DFT results

| Crystal | Space group | Case | Functional | Longitudinal modulus used as AMSET input [GPa] |
|---|---|---|---|---|
| Cu$_{3}$Ga$_{3}$Te$_{4}$Se$_{2}$ | C2 | - | strained cells' stresses (r2SCAN+rVV10) | 101 |
| tetradymite-type Sb2Te2S | R-3m | temperature: 600, bands: hse06, carriers: electrons, doping: 19 | strained cells' stresses (r2SCAN) | 41 |
| Cu$_{2}$Zn$_{3}$(AsO$_{4}$)$_{4}$ | P1 | - | strained cells' stresses (r2SCAN+U) | 87 |
| Mo2Te3Se | P3m1 | - | strained cells' stresses (r2SCAN+rVV10) | 84 |
| stannite-type Cu$_{2}$MgSnS$_{4}$ | - | - | strained cells' stresses (r2SCAN+rVV10) | 109 |
| CuPt-ordered Ga$_{2}$AsP | - | - | strained cells' stresses (r2SCAN+rVV10) | 152 |
| kawazulite (Bi$_{2}$Te$_{2}$Se) | - | temperature: 600, bands: hse06, carriers: electrons, doping: 19 | strained cells' stresses (r2SCAN+rVV10) | 54 |
| Ba$_{2}$YInTe$_{5}$ | Cmc2$_{1}$ | - | strained cells' stresses (r2SCAN) | 52 |
| CuAlSeS | Cc | temperature: 600, carriers: holes, doping: 19 | DFT-r2SCAN | 127 |
| CaSc$_{2}$O$_{4}$ | Pnma | - | strained cells' stresses (r2SCAN) | 281 |
| LuZnGaO4 | P2/m | temperature: 600, bands: hse06, carriers: holes, doping: 19 | strained cells' stresses (r2SCAN) | 264 |
| Tl$_{3}$NbSe$_{4}$ | I$\bar{4}$3m | - | strained cells' stresses (r2SCAN+rVV10) | 36 |